Simulation summary

r2SCAN run on Ti4Ni3Pd9 in #194 finished: net magnetization = 0.00 Bohr magnetons per atom
r2SCAN run on TiFeCo2 in #123 finished: theoretical density = 7.42 g/cc, decomposition energy ΔE_d (compound minus competing phases) = 13 meV atom⁻¹, E_coh = 5.00 eV/atom, D(E_F) = 0.34 per eV per atom
G0W0 from r2SCAN run on Cs3Li2GeAsP2 in Cmcm finished: theoretical G0W0 band gap = 2.00 eV
PBEsol run on Cs2BiGaGeSe3 in #2 finished: enthalpy of formation = -0.66 eV/atom
HSE06 run on Rb2NaGdH6 in Fm-3m (remark: the magnetic order is undecided) finished: maximum on-site magnetic moment = 6.85 μ_B, magnetization = 0.00 T, FM stabilisation energy against the most favourable competing order = 0.0 meV per magnetic atom
r2SCAN+rVV10 run on InSbSe in Pm finished: K_0 = 22 GPa
RPA on RPBE's orbitals, for r2SCAN's lowest face run on ThH2S in #59 finished: surface energy γ (RPA) = 0.92 J/m2
r2SCAN run on Ta8SbSe in #25 finished: net magnetization = 0.00 Bohr magnetons per atom
r2SCAN run on Sn2B2O7 in #12, (11-1)-oriented surface finished: valence band maximum below the vacuum level = 7.70 eV
r2SCAN+rVV10 run on GdIn7Se20 in #4 finished: K_0 = 17 GPa
the study of a defect (r2SCAN+rVV10, along one configuration coordinate) run on ScAlSeS2 in #36, phosphorus atom occupying a sulfur lattice site (remark: relaxed again to a b axis 8% shorter than its try's) finished: width of the acceptor-related luminescence band at room temperature = 0.44 eV, HR factor of the defect = 20.0
r2SCAN run on ZrSi (zirconium monosilicide) in #62 finished: G-modulus = 97 GPa, Young's modulus E = 239 GPa
r2SCAN+U run on Ag12Mo4O17 in #166 finished: theoretical density = 6.57 g/cc, decomposition energy ΔE_d (compound minus competing phases) = 27 meV atom⁻¹
r2SCAN+U run on Be2NiAl2GeO8 in #11 finished: mean atomic volume = 8.6 Å^3/atom
r2SCAN, of the electrons alone, at long wavelengths run on Sr7Mg5Si8O28 in #1 finished: optical refractive index = 1.644, optical birefringence = 0.016
r2SCAN run on K2CdO2 in #15 finished: net magnetization = 0.00 Bohr magnetons per atom
r2SCAN run on CuSc2Ti8N8 in #5 finished: theoretical density = 5.18 g/cc, E_coh = 6.22 eV/atom, D(E_F) = 0.439 per eV per atom
r2SCAN run on Lu2Hf3N6 in #12, neutral nitrogen vacancy finished: change in net magnetic moment per vacancy = 0.00 μ_B
r2SCAN+rVV10 run on diaspore (aluminium oxyhydroxide) in #62 finished: theoretical density = 3.41 g/cc, decomposition energy ΔE_d (compound minus competing phases) = -22 meV atom⁻¹, E_coh = 5.49 eV/atom [expt.: density = 3.44 g/cm³ (diaspore, single crystal)]
BEEF-vdW, on RPBE's structures run on C40 NbSi2 in P6222, (11-21) surface, slab: large finished: H adsorption energy (BEEF-vdW) = -0.03 eV
r2SCAN run on Y2AlSi2 in #71, (110)-oriented surface finished: surface energy γ = 1.25 J/m2
r2SCAN+rVV10 run on Hg9Cd9Zn2Te4S16 in #3 finished: net magnetization = 0.00 Bohr magnetons per atom
the study of adsorption in HSE06+D4 (starting from r2SCAN's structures) run on Th4C3N in #166, (01-18)-oriented surface finished: H* adsorption energy ΔE_ads (hybrid DFT, HSE06+D4) = -0.63 eV
r2SCAN run on Ac5Ni2Pd2In in #10 finished: theoretical bandgap = 0.00 eV
r2SCAN run on Mn7Ni2Al7 in #47 finished: K_0 = 118 GPa
HSE06, as a correction to r2SCAN run on AlN (aluminum nitride), (10-10)-oriented surface finished: electron affinity (EA) from the HSE06 hybrid functional = 1.04 eV, ionization energy of the lowest-energy surface (HSE06) = 6.66 eV [expt.: AlN (P63mc): ionisation energy = 9.5 eV (air-exposed epitaxial film, unchanged after sputter and anneal, synchrotron ARUPS); AlN (wurtzite, P63mc): electron affinity = 1.9 eV (298 K)]
r2SCAN+U run on CsNaMnAs2O6 in #14, neutral oxygen vacancy, O-rich finished: formation energy E_f = 2.43 eV
r2SCAN run on B2 PdCu in Pm-3m, (211) surface finished: workfunction = 4.77 eV
r2SCAN run on skutterudite BaPt4Ge12, spin-restricted finished: K_0 = 109 GPa
r2SCAN+U+rVV10 run on NaNi2AlO6 in #9 finished: enthalpy of formation = -1.62 eV/atom
r2SCAN+rVV10 run on BiRuO5 in #1 finished: net magnetization = 0.00 Bohr magnetons per atom
r2SCAN+rVV10 run on RhPdAuIn2 in #10 finished: theoretical density = 12.51 g/cc, decomposition energy ΔE_d (compound minus competing phases) = 22 meV atom⁻¹, E_coh = 4.31 eV/atom, D(E_F) = 0.39 per eV per atom